Computed values

low-density amorphous InGaZnO4 (5.53 g/cm³), O atom (bonded to 1 Ga and 2 Zn at 1.86 to 2.00 Å), quenched, defect-free, sample ID 5; LAK on r2SCAN geometries (remark: such values missed their lab check; a learned potential made the glass); quadrupole coupling C_Q of ¹⁷O: 2.96 MHz
bare molybdenum(110), reaction [C6H17N2Si]* + Mo(MeCp)(CO)2(NO) → [C6H17N2Si]Mo(MeCp)(CO)(NO)* + CO (Mo(MeCp)(CO)2(NO) = dicarbonyl(methylcyclopentadienyl)(nitrosyl)molybdenum) at a full inhibitor layer of bis(dimethylamino)dimethylsilane (bound by SiMe2(NMe2)2 → SiC6H17N2* + ½ H2; 2.0 per nm²), 1.54 nm² supercell, gas pressure 10 Pa; transition-state theory on rev-vdW-DF2//r2SCAN+rVV10 (remark: not checked against measurements; an unconfirmed saddle; the separated products may be too high; with estimated vibrations); log10 of the net rate per site in s⁻¹, ignoring competing reactions (150 °C): -25.3; log10 of the net rate per site in s⁻¹, ignoring competing reactions (250 °C): -21.4; log10 of the net rate per site in s⁻¹, ignoring competing reactions (350 °C): -18.7
gas-phase reaction SnCl3(iPr-amd) → SnCl3 + iPr-amd, iPr-amd: N,N'-diisopropylacetamidinato; ωB97M(2)//PBE0-D3(BJ) (remark: not checked against measurements); bond dissociation enthalpy at 298 K: 342.9 kJ/mol
c-silicon, Na–Al complex (Na(i)–Al(Si)), ground-state structure at each charge state q; DD-r2SCAN; lowest principal value of the elastic dipole (positive if it expands the crystal) (charge 0): 11.2 eV; middle principal value of the elastic dipole (positive if it expands the crystal) (charge 0): 11.2 eV; highest principal value of the elastic dipole (positive if it expands the crystal) (charge 0): 12.4 eV
a-MoO3 surface (4.1 OH nm⁻²) representing the native oxide of molybdenum, reaction Mo(cht)(CO)3 → Mo(cht)(CO)2* + CO (Mo(cht)(CO)3 = tricarbonyl(cycloheptatriene)molybdenum), 1.46 nm² supercell, gas pressure 10 Pa; transition-state theory on HSE06-D3(BJ)//r2SCAN+rVV10 (remark: r2SCAN+rVV10 missed its lab check on sticking probabilities; an electron probably moves on adsorption; an upper limit; from a constrained structure, not a true saddle; one patch of a glass that a learned potential made; with estimated vibrations); Arrhenius activation energy of the reaction from the adsorbed state (250 °C): 0.59 eV; log10 of the rate constant of the reaction from the adsorbed state in s⁻¹ (250 °C): 6.3
Ge–H bond-breaking reaction of Ge(OH)3-H with water in the aqueous phase, 3 additional explicit water molecules, pure water, associative mechanism; DLPNO-CCSD(T)/CBS//B3LYP-D4 plus ωB97M-V/SMD solvation (remark: this method missed its lab check; in ωB97M-V/SMD it lies below a neighboring minimum, so is no barrier from that side); Gibbs energy of the first transition state relative to the separated reactants (Ge-O forms and 2 H transfers, 25 °C): 97.6 kJ/mol
ruthenium metal (Ru) in No. 194, [-12-10]-oriented step edge on the (10-10) face, single-height step modelled by the stepped (20-21) surface without reconstruction, terraces 8.5 Å across ending in two closely spaced planes, edge termination ranked second in stability by PBEsol, whose most undercoordinated atom is 6-coordinate Ru, averaged across the 10-coordinate Ru atoms counting neighbours out to 3.15 Å; PBEsol; outward displacement from the bulk site (normal to the vicinal surface): 0.00 Å; mean change in its bond lengths from the bulk: -0.8 %; centre of its occupied d states (relative to the Fermi level): -3.08 eV
WOCl4 adsorbate on the silicon-terminated (112) face of tetragonal-phase WSi2; r2SCAN+rVV10//rev-vdW-DF2 (remark: the same calculation in rev-vdW-DF2 missed its lab check; some starts fell apart, so it may be short-lived); adsorption energy (negative if bound): -2.55 eV; formation energy (against W(s), HCl(g), H2O(g) and H2(g)): -3.76 eV
alpha-aluminium oxide in No. 167, vacancy–Mg complex (Va(Al)–Mg(Al)), charge -1, spin 1/2, about C1 symmetry, nucleus: Al with 6 O at 1.85 to 1.96 Å, 3.98 Å from the atom with the most spin; HSE06 (remark: the ground state is unsure; the isotropic part lacks core polarization); isotropic ²⁷Al hyperfine coupling a: 5.35 MHz; axial ²⁷Al hyperfine coupling b (A∥ = a + 2b): 1.93 MHz
gaseous IF6, name: iodine hexafluoride; B2GP-PLYP-D3(BJ)//ωB97X-D3(BJ) (remark: not checked against measurements); vertical ionization energy: 11.04 eV; adiabatic ionization energy: 10.43 eV; vertical electron affinity: 4.22 eV; adiabatic electron affinity: 5.28 eV; anion vertical detachment energy: 6.14 eV
Cu in Fm-3m, cleavage through a sheet of Sn on Cu sites in the (100) plane, 3.92 Sn per nm² or 1 per 4 primitive cells of the plane, neutral cell, cut between atomic planes 1.79 Å apart; r2SCAN+rVV10 on r2SCAN geometries (remark: not checked against measurements); relaxed work of separation (both faces together): 3.09 J/m²
H/4H-SiC(0001) (1 ML, atop Si), surface Si atom (bonded to 3 C, and to O of the adsorbate; level with the adsorbate-free surface's top heavy atom; one of 2 alike) beside reacted O2 (split into 2 × OH (with H from the slab, on Si)), coverage = 1.02/nm2; PBEsol ΔSCF on r2SCAN+rVV10 geometries (remark: other products may be lower); core-level Si 2p3/2 binding energy (from the vacuum level of the adsorbate-free surface, calibrated to one measured line): 105.85 eV; core-level Si 2p3/2 binding-energy shift (relative to the substrate's own line): 0.27 eV
amorphous SiO2 with 4.1 OH/nm², reaction [CHO2]* + Hf(NMe2)4 → NMe2* + [CHO2]Hf(NMe2)3 (Hf(NMe2)4 = tetrakis(dimethylamido)hafnium) at a full inhibitor layer of HCOOH (bound by HCOOH + OH* → CHO2* + H2O; 4.1 per nm²), simulation cell cross-section 1.45 nm²; HSE06-D3(BJ)//r2SCAN+rVV10 (remark: not checked against measurements; one patch of a glass that a learned potential made; the slab has a lower form); reaction energy (from the separated reactants to the adsorbed products): -1.70 eV; reaction energy (from the separated reactants to the separated products): -1.07 eV
Al8 Mo3 in No. 12, geometry optimized at the r²SCAN level, axis convention b < a < c; PBEsol + Boltzmann transport with a constant mean free path (remark: the same calculation in r2SCAN missed its lab check; its Fermi surface is small, so slight doping could change this greatly; it has a gap, or nearly one, in some functional, so may be no metal; a component's sign depends on the scattering that is assumed); ordinary weak-field Hall coefficient at 295 K (negative if electron-like) (averaged over directions): -68.2 ×10⁻¹⁰ m³/C
amorphous In-Ga-Zn-O (In:Ga:Zn = 10:1:1), O atom (bonded to 2 In and 2 Zn at 1.91 to 2.21 Å), quenched, defect-free, sample ID 2; r2SCAN (remark: such values missed their lab check; a learned potential made the glass); quadrupole coupling C_Q of ¹⁷O: 2.85 MHz; field-gradient asymmetry η: 0.48
diniobium nitride (Nb2N) in No. 162, vacancy-mediated migration of Si, Nb-site species + V_Nb pair, chemical-potential range cut off by elemental precipitation or spontaneous vacancies, stability against other compounds not imposed; r2SCAN (remark: this method missed its lab check; diffusion in real samples may be far faster); activation energy of diffusion with equilibrium vacancies (Nb-rich): 5.24 eV; activation energy of diffusion with equilibrium vacancies (N-rich): 3.67 eV